Task: estimate the DFT (PBEsol) result for the band of the antisymmetric deformation of GeH3 bonded to Ge (4 modes per cell) at the reacting site after the step Ge2H6(g) → GeH3* + GeH3* (at two bonded surface atoms (bare Ge and bare Ge)) on otherwise hydrogen-covered silicon (110) face (cell area 1.3 nm²) (remark: the product may have lower forms).
Answer: mean harmonic wavenumber weighted by IR intensity 831 1/cm

Task: estimate the rev-vdW-DF2 result for SiBr<sub>3</sub>N(CH<sub>3</sub>)<sub>2</sub> on the Mo/Si-terminated (110) surface of tetragonal MoSi<sub>2</sub> (remark: an adsorbate has partly split).
Answer: change in zero-point energy upon adsorption -0.01 eV, adsorbate net charge from Bader charge analysis -0.77 e, adsorption-induced work function change at a coverage of one adsorbate per 1.25 nm² -0.21 eV and highest unscaled harmonic adsorbate frequency ω<sub>max</sub> 3045 1/cm

Task: estimate the HISS result for a Si dangling bond (backed by three O) near the interface of SiO2 on Si0.5Ge0.5(001) strained to Si (3.6 Å into the amorphous SiO2 from interface 2, total charge 0, reaction: Si-H + HCl → Si-Cl + H2) (remark: one path at one site in one model; the products have a lower arrangement; not checked against measurements).
Answer: energy of the final state with respect to the neutral passivated site alone and a free HCl molecule -0.33 eV

Q: What does HISS give for a H interstitial defect neighboring a substitutional Cl impurity at the C site in 4H-silicon carbide (at a cubic (k) C lattice site, total spin moment 0 μB in the +2 charge state and 1 μB in the +1 charge state) (remark: such barriers missed their lab check, and real ones can be far lower)?
A: The Marcus barrier for valence-band hole capture by the +1 charge state is 1.52 eV.